Q: What does PBEsol give for the band of the Si-O stretch of O bonded to Ru and Si (one mode per cell) at the reacting site before the step O-Ru(C5H5)* + H2O + H2O → O-Ru(OH)* + CpH + H2O (earlier: RuCp2 binds at O-H and loses Cp as CpH) on α-cristobalite SiO2(101) with 4.9 single silanols per nm² (1.6 nm² cell) (remark: not checked against measurements; rough, from few k-points)?
A: The total in-plane IR intensity per cell (both components added) is 38 km/mol.